Computed values

Calculations on V2ZrO6 in Cm, No. 8 with HSE yield a largest unsigned sphere-projected magnetic moment among vanadium sites of 0.76 μB. With HSE, we obtain for VFe2Sr3O9 in P-3m1, No. 164 a largest unsigned sphere-projected magnetic moment among iron sites of 3.74 μB.